DFT results

Mobile electrons in Pt5TlAs (space group P4/mmm, No. 123) was studied in r2SCAN+SOC (remark: The undoped crystal's own electrons and holes change the coefficient by 10 μV/K or more up to 10²¹ per cm³ at 300 K, up to 10²¹ at 600 K and up to 10²¹ at 900 K, and the second set's often at heavier doping and lower temperature too. Those values hang on the overlap, and on giving electrons and holes the same relaxation time. r2SCAN can close a real gap. HSE06 gives these bands no gap), where its Seebeck coefficient at 900 K (doping 1e+18 per cm³) equals -8 μV/K, its Seebeck coefficient at 900 K (doping 1e+19 per cm³) equals -8 μV/K, its Seebeck coefficient at 900 K (doping 1e+20 per cm³) equals -9 μV/K and its Seebeck coefficient at 900 K (doping 1e+21 per cm³) equals -21 μV/K. Ca2CuZn2As3 (space group P6_3/mmc, No. 194) was studied in DFT (r2SCAN), where its vibrational free energy (50 K) equals 28 meV/atom, its vibrational free energy (100 K) equals 24 meV/atom, its vibrational free energy (200 K) equals 4 meV/atom, its vibrational free energy (298 K) equals -28 meV/atom, its vibrational free energy (600 K) equals -167 meV/atom and its vibrational free energy (1000 K) equals -411 meV/atom. Within r2SCAN+U+rVV10, CoMnO4 (space group Pmc2_1, No. 26) is found to have a mean on site force constant (Co) of 516 N/m, a mean on site force constant (Mn) of 449 N/m and a mean on site force constant (O) of 252 N/m. Within DFT (r2SCAN), Zr2CuGe4 (space group Cmcm, No. 63) is found to have a mean phonon frequency (Zr) of 175 cm-1, a mean phonon frequency (Cu) of 159 cm-1 and a mean phonon frequency (Ge) of 167 cm-1. Sc3Ir4Sn (space group R-3m) was studied in DFT (r2SCAN), where its mean phonon frequency (Sc) equals 247 cm-1, its mean phonon frequency (Ir) equals 107 cm-1 and its mean phonon frequency (Sn) equals 149 cm-1. B8O (space group Cm) was studied in DFT (r2SCAN) (remark: signs depend on the cell's orientation), where its Pockels coefficient (r21) equals 0.22 pm/V, its Pockels coefficient (r11) equals -0.09 pm/V, its Pockels coefficient (r51) equals 0.01 pm/V and its Pockels coefficient (r13) equals -0.01 pm/V. Within DFT (r2SCAN), SrCa4P8 (space group C2/m, No. 12) (calculated at 300 K) is found to have a lattice thermal conductivity of 4.3 W/(m K), an isotopically pure lattice thermal conductivity of 4.3 W/(m K), a lattice thermal conductivity in 100 nm grains of 2.9 W/(m K), a lattice thermal diffusivity of 2.7 mm²/s, an isochoric heat capacity of 1.60 MJ/(m³ K) and a heat capacity weighted anharmonic linewidth percent of frequency of 0.99. Within DFT (r2SCAN), La2Zr2O5S2 (space group I4/mmm) is found to have an electronic permittivity of 4.98, an ionic permittivity of 12.0, a refractive index of 2.23, a birefringence of 0.057, a reflectance below the gap of 0.145 and an electronic polarisability of 27.0 Å³ per formula unit. Within r2SCAN+U, Ca2Mo3O8 (space group P-1, No. 2) (calculated at 600 K) is found to have a lattice thermal conductivity (a) of 3.5 W/(m K), a lattice thermal conductivity (b) of 4.9 W/(m K) and a lattice thermal conductivity (c) of 3.5 W/(m K). Within hybrid DFT (HSE06), W2MoS6 (space group P-6m2, No. 187) is found to have an electronic permittivity of 10.1, a refractive index of 3.18, a birefringence of 1.427, a reflectance below the gap of 0.272 and an electronic polarisability of 30.2 Å³ per formula unit. Within DFT (r2SCAN), ErMoO4F (space group P2_1/c, No. 14) (calculated at 600 K) is found to have a median free path (heat carriers) of 9.9 nm, a median speed (heat carriers) of 2.4 km/s and a median lifetime (heat carriers) of 3.8 ps. Within r2SCAN+rVV10, Sb2Se2S (space group R-3m, No. 166) (remark: may be too low, without LO-TO splitting) is found to have a highest phonon frequency of 252 cm-1.